Calculated properties

[LDA] (010)-oriented monoclinic InBiS2 surface [P21/m], slab thickness = 11.1 Å (remark: doubtful: it includes the strain energy of another functional's geometry): surface energy per unit area = 0.48 J m-2
[PET-OMat-S (machine-learned potential)] (11-20)-oriented trigonal Rb2YScS4 surface [P-3m1], slab thickness = 5.9 Å: surface energy per unit area = 0.55 J m-2
[BEEF-vdW] (010)-oriented monoclinic La2Mo2C3 surface [C2/m], slab thickness = 8.6 Å (remark: doubtful: it includes the strain energy of another functional's geometry): surface energy per unit area = 1.55 J m-2
[HISS] CoAuIn3 [P3m1], (11-20) surface, 9.0 Å film (remark: doubtful: it includes the strain energy of another functional's geometry): surface energy per unit area = 0.99 J m-2
[LDA] (110)-oriented monoclinic Sc2Hf2N3 surface [C2/m], slab thickness = 9.1 Å (remark: doubtful: it includes the strain energy of another functional's geometry): surface energy per unit area = 2.93 J m-2
[PBEsol] (0001)-oriented rhombohedral MgPt3Ga3 surface [R-3], slab thickness = 11.5 Å: surface energy per unit area = 1.18 J m-2
[PET-MAD-S 1.6 (machine-learned potential)] YAsTe [Pnma], (001) surface, 8.0 Å film: surface energy per unit area = 0.75 J m-2
[r2SCAN] Fe4Pt2Pd3 [C2/m], (100) surface, 8.0 Å film: surface energy per unit area = 2.06 J m-2
[r2SCAN+SOC] (11-20)-oriented rhombohedral Hf2AsP surface [R3m], slab thickness = 10.9 Å (remark: doubtful: it includes the strain energy of another functional's geometry): surface energy per unit area = 1.87 J m-2
[r2SCAN+SOC] (001)-oriented orthorhombic TiAu2Zn2 surface [Cmcm], slab thickness = 6.5 Å: surface energy per unit area = 1.34 J m-2
[HSE06] CrBr2 [P42/mnm], (001) surface, 5.6 Å film (remark: doubtful: it includes the strain energy of another functional's geometry): surface energy per unit area = 0.51 J m-2
[HISS] (010)-oriented monoclinic BaSr4O5 surface [C2/m], slab thickness = 5.5 Å (remark: doubtful: it includes the strain energy of another functional's geometry): surface energy per unit area = 1.37 J m-2